Simulation summary

As measured, NdSF (P4/nmm) has a = 3.93 Å (PbFCl type, X-ray powder diffraction) and a density of 6.06 g/cm³ (tetragonal PbFCl type, X-ray density).
Task: estimate the GGA-PBEsol result for PbFCl-type NdSF.
Answer: lattice constant a 3.891 Å, lattice constant c 6.799 Å, density 6.302 g/cm³, mean distance to the nearest neighbour 2.609 Å and mean distance from Nd to its 4 nearest neighbours 2.497 Å

Q: What does r²SCAN give for La2Pt3As in #69?
A: The lattice constant a is 8.073 Å, the lattice constant b is 8.839 Å and the lattice constant c is 15.33 Å.

Task: estimate the r²SCAN result for an As dopant on a Sb site (As(Sb)) in Ba6PtSb2 in #157 (sublattice concentration 1/6).
Answer: lattice constant a 9.080 Å, lattice constant c 4.960 Å, mean distance from the doped site to its 9 nearest neighbours 3.553 Å and change in volume per atom -1.454 %

Task: estimate the r²SCAN result for a La dopant on a Ba site (La(Ba)) in BaPt2Ga2 in #139 (sublattice concentration 1/5).
Answer: lattice constant a 4.372 Å, lattice constant c 11.01 Å, mean distance from the doped site to its 16 nearest neighbours 3.441 Å and change in volume per atom -1.624 %

Q: What does r²SCAN+D3(BJ) give for Ge3AsP2 in #12?
A: The lattice constant a is 15.71 Å, the lattice constant b is 3.676 Å, the lattice constant c is 9.422 Å, the density is 4.449 g/cm³, the mean distance to the nearest neighbour is 2.355 Å and the β of the conventional cell is 103.3 °.

Task: estimate the r²SCAN result for a Pb dopant on an Al site (Pb(Al)) in Zr6AlC4 in #11 (sublattice concentration 1/4).
Answer: lattice constant a 3.397 Å, lattice constant b 17.83 Å, lattice constant c 5.897 Å, mean distance from the doped site to its 6 nearest neighbours 2.903 Å and change in volume per atom 0.968 %

Task: estimate the r²SCAN result for Ni substituting for Mo in La2MoO6 in I41/acd (1 in 4).
Answer: lattice constant a 5.822 Å, lattice constant c 31.60 Å, mean distance from the doped site to its 4 nearest neighbours 1.689 Å and change in volume per atom -0.852 %

Task: estimate the HSE result for an As dopant on a C site (As(C)) in K2PtC6N6 in #162 (sublattice concentration 1/18).
Answer: lattice constant a 7.492 Å, lattice constant c 6.676 Å, mean distance from the doped site to its nearest neighbour 1.658 Å and change in volume per atom 1.123 %

Task: estimate the r²SCAN result for ordered Hf0.5Zr1.5Au in #99.
Answer: lattice constant a 3.281 Å, lattice constant c 11.67 Å, density 11.18 g/cm³, mean distance to the nearest neighbour 2.968 Å and shortest distance between two atoms 2.911 Å

Q: What does r²SCAN give for Ti3Ag in #129?
A: The lattice constant a is 2.896 Å, the lattice constant c is 16.43 Å, the density is 6.062 g/cm³, the mean distance to the nearest neighbour is 2.868 Å and the shortest distance between two atoms is 2.840 Å.

Task: estimate the HSE result for an O dopant on a F site (O(F)) in Rb2ZrF6 in #164 (sublattice concentration 1/18).
Answer: lattice constant a 6.239 Å, lattice constant c 4.896 Å, mean distance from the doped site to its nearest neighbour 2.103 Å and change in volume per atom 1.035 %

Task: estimate the r²SCAN result for a P dopant on a B site (P(B)) in NbPtB in #63 (sublattice concentration 1/10).
Answer: lattice constant a 3.481 Å, lattice constant b 13.93 Å, lattice constant c 3.191 Å, mean distance from the doped site to its 2 nearest neighbours 1.976 Å and change in volume per atom 1.728 %

Q: What does GGA-PBEsol give for an Ag dopant on a Ru site (Ag(Ru)) in RuPt in #166 (sublattice concentration 1/16)?
A: The lattice constant a is 2.724 Å, the lattice constant c is 13.30 Å, the mean distance from the doped site to its 12 nearest neighbours is 2.774 Å and the change in volume per atom is 0.661 %.

Task: estimate the r²SCAN result for Al substituting for B in YRh3B2 in P6/mmm (1 in 12).
Answer: lattice constant a 5.390 Å, lattice constant c 3.183 Å, mean distance from the doped site to its 6 nearest neighbours 2.470 Å and change in volume per atom 2.057 %

Task: estimate the r²SCAN result for an In dopant on a Hg site (In(Hg)) (site 2 of 2) in SnHg3Se4 in #121 (sublattice concentration 1/12).
Answer: lattice constant a 6.185 Å, lattice constant c 13.02 Å, mean distance from the doped site to its 4 nearest neighbours 2.611 Å and change in volume per atom -1.371 %

Task: estimate the r²SCAN result for an As dopant on a Sb site (As(Sb)) in Zr6PtSb2 in #157 (sublattice concentration 1/12).
Answer: lattice constant a 7.827 Å, lattice constant c 3.708 Å, mean distance from the doped site to its 9 nearest neighbours 2.931 Å and change in volume per atom -0.665 %

Task: estimate the r²SCAN result for Zn2Ga3AlO8 in R-3m.
Answer: lattice constant a 5.874 Å and lattice constant c 14.26 Å

As measured, SrRh2 (Cu2Mg type (C15), Fd-3m) has a density of 8.605 g/cm³.
Q: What does r²SCAN give for SrRh2 in P63/mmc?
A: The lattice constant a is 5.424 Å, the lattice constant c is 8.922 Å, the density is 8.573 g/cm³, the mean distance to the nearest neighbour is 2.857 Å and the shortest distance between two atoms is 2.695 Å.

Q: What does HSE give for SrZrAs2O8 in C2/m?
A: The lattice constant a is 8.585 Å, the lattice constant b is 5.608 Å, the lattice constant c is 7.631 Å, the density is 4.129 g/cm³, the mean distance to the nearest neighbour is 1.782 Å and the mean distance from Sr to its 6 nearest neighbours is 2.631 Å.

Q: What does r²SCAN give for an In dopant on a Ga site (In(Ga)) in Ga2Si2O7 in #12 (sublattice concentration 1/8)?
A: The lattice constant a is 6.325 Å, the lattice constant b is 8.123 Å, the lattice constant c is 4.657 Å, the mean distance from the doped site to its 6 nearest neighbours is 2.223 Å and the change in volume per atom is 1.327 %.

In experiments on NpB2 (P6/mmm), a = 3.165, c = 3.975 Å (hexagonal).
Q: What does GGA-PBEsol give for NpB2 in #191?
A: The lattice constant a is 3.021 Å and the lattice constant c is 3.958 Å.

Task: estimate the r²SCAN result for a Pt dopant on a Ta site (Pt(Ta)) in pyrochlore Ca2Ta2O7 (sublattice concentration 1/8).
Answer: lattice constant a 10.41 Å, mean distance from the doped site to its 6 nearest neighbours 1.987 Å and change in volume per atom -0.729 %

Task: estimate the r²SCAN result for MgLa2Ni4Ge3 in #115.
Answer: lattice constant a 4.181 Å and lattice constant c 9.969 Å

Task: estimate the r²SCAN+rVV10 result for Br substituting for S (site 2 of 3) in SnGeS3 in P21/c (1 in 24).
Answer: lattice constant a 7.316 Å, lattice constant b 10.02 Å, lattice constant c 7.000 Å, mean distance from the doped site to its 2 nearest neighbours 2.668 Å and change in volume per atom 1.557 %